DFT (PBEsol) run on monoclinic hafnium titanate in Pc finished: density ρ = 7.629 g/cc, mean nearest-neighbour distance = 1.917 Å, unit-cell parameter a = 4.840 Å, lattice parameter b = 5.269 Å, c = 4.976 Å, angle β between the conventional lattice vectors a and c = 95.17 degrees [measured: HfTiO4 (Pbcn): density 7.21 g/cm³]